DFT results

## metathesis reaction WCl6 + BH3 → WHCl5 + BH2Cl in the gas phase
PW6B95-D3(BJ) on a saddle from the learned potential OrbMol-v2 results
remark: not checked against measurements; DFT didn't confirm this saddle
Eel(TS) − Eel(separated reactants) for singlet step 2 of 2: -36.9 kJ mol⁻¹